Calculations on rhombohedral Sc2In2AlN5 in R-3m, #166 (P = 1.5 GPa) with DFT (r2SCAN) yield a change in volume of -0.694 %.

Calculations on BeScAlSe4 in I-4 with DFT (r2SCAN) yield a density of 3.813 g/cm³, a mean distance to the nearest neighbour of 2.321 Å, a lattice constant a of 5.763 Å, a lattice constant c of 10.41 Å and a mean distance from the Sc site to its 4 nearest neighbours of 2.582 Å.

With DFT (r2SCAN), we obtain for orthorhombic Gd3PdRh5In3 in Imm2, #44 an energy of formation of -0.74 eV per atom.

With SCAN, we obtain for tetragonal CaRu2GeP in I4mm, #107 a volume of 16.8 Å³ per atom.

Calculations on ferroelectric orthorhombic HfO2 (uniaxial strain ∥ [010]: -1%) with DFT (PBEsol) yield a lowest optical phonon at the zone centre (negative if imaginary) of 124.8 cm⁻¹, a mean lattice thermal conductivity at 300 K of 12.13 W/(m K) and a mean lattice thermal conductivity at 300 K with a single isotope of each element of 12.17 W/(m K). Experiment gives unstrained HfO2 (phase not stated) a thermal conductivity of 1.7 W/(m K) (298 K, typical insulator ceramic, specific gravity 9.0).

With optPBE-vdW, we obtain for tetragonal PbSe2 in I4/mcm, #140 a volume of 28.2 Å³ per atom.

With HSEsol, we obtain for cubic AuCu4In in F-43m, #216 a bulk modulus of 130 GPa.

With LDA (VWN), we obtain for monoclinic SnSeS4 in P2/m, #10 (P = 8 GPa) a calculated band gap of 0.53 eV.

With SCAN, we obtain for GaAlN2 in P4/nmm (at 10 GPa) a volume of 8.5 Å³ per atom.

With AFQMC, we obtain for CaBeSi2N4 in I-4 a cohesive energy of 5.420 eV/atom.

Calculations on orthorhombic TiSi3C4 in Amm2, #38 with DFT (r2SCAN) (remark: doubtful) yield a hole mass (harmonic mean over directions) of 1.977 m_e.

Calculations on monoclinic Ta2Nb2V2AsP5 in Cm, #8 with DFT (PBEsol) yield an energy of formation of -0.94 eV per atom.